Computed values

- gaseous Hf(NMe2)3(OAc)⁻, doublet, anion of: (acetato)tris(dimethylamido)hafnium: ωB97X-D3(BJ) (remark: the ion is at best metastable) ∠(N–Hf–O)_max 151 °, θ(O–Hf–O) 65 °